DFT results

Task: estimate the PBEsol result for Sn2Ni3Sb2 in #8.
Answer: heat of formation -0.24 eV/atom

Task: estimate the revPBE result for SnTaSe4 in #10 (remark: doubtful: it includes the strain energy of another functional's geometry).
Answer: heat of formation -0.48 eV/atom

Task: estimate the PBE result for CdPbSe2 in #166.
Answer: heat of formation -0.52 eV/atom

Q: What does PBEsol give for Cu3AgPt2 in #6?
A: The heat of formation is -0.06 eV/atom.